* α-Al2O3 (0001) (hydroxylated, bridging OH: 15.3 nm⁻²), Ga atom (bonded to 3 Cl, and to O of the surface) of intact adsorbed GaCl3, coverage 0.73 per nm²: r2SCAN+rVV10 Ga-Cl bond length (min) 2.17 Å, longest Ga-Cl bond distance 2.19 Å, r(Ga_ads–O_surf) 1.91 Å, perpendicular height above the outermost heavy atom of the adsorbate-free substrate 2.1 Å
* pristine Ir(111), Ga atom (in Cl2Ga; bonded to 2 Cl, and to 2 Ir of the surface) of reacted GaCl3 (split into Cl2Ga (on Ir) and Cl (on Ir)), coverage 0.98 per nm²: r2SCAN+rVV10 (remark: other products may be lower) Ga-Cl bond length (min) 2.12 Å, longest Ga-Cl bond distance 2.38 Å, r(Ga_ads–Ir_surf) 2.48 Å, perpendicular height above the outermost heavy atom of the adsorbate-free substrate 2.1 Å
* non-crystalline SiO2 carrying 4.1 OH per nm² of surface, Ga atom (bonded to 3 Cl, and to O of the surface) of intact adsorbed GaCl3, coverage 0.69 per nm²: r2SCAN+rVV10 (remark: one small patch, and a learned potential made the glass; the surface is metastable, as it has a lower form) Ga-Cl bond length (min) 2.12 Å, longest Ga-Cl bond distance 2.19 Å, r(Ga_ads–O_surf) 1.99 Å, perpendicular height above the outermost heavy atom of the adsorbate-free substrate 1.8 Å